We ran r2SCAN on r2SCAN+rVV10 geometries on a surface Hf atom (bonded to 6 O, and to N of the adsorbate; 2.0 Å below the adsorbate-free surface's top heavy atom) beside intact adsorbed SiH2(NMe2)2 on OH-terminated m-HfO2(-111) (terminal OH: 2.3 nm⁻², bridging OH: 2.3 nm⁻²) (coverage 0.76 per nm²) (remark: a bond of the surface opens) and found that its Bader effective charge of hafnium in the ground state is 2.63 e and its Bader charge of Hf with the core hole (hole charge included) is 2.75 e.
When the transition state of the gas-phase ligand exchange WBr5 + SiH3N(CH3)2 → W(N(CH3)2)Br4 + SiH3Br (doublet path) is calculated with ωB97X-V, the bond-breaking W···Br distance is 2.66 angstrom, the W–Br Mayer BO (bond being broken) is 0.59, the bond-breaking Si···N distance is 2.11 angstrom, the Si–N Mayer BO (bond being broken) is 0.54, the length of the forming W–N bond is 2.17 angstrom and the W–N Mayer bond order (forming bond) is 0.64.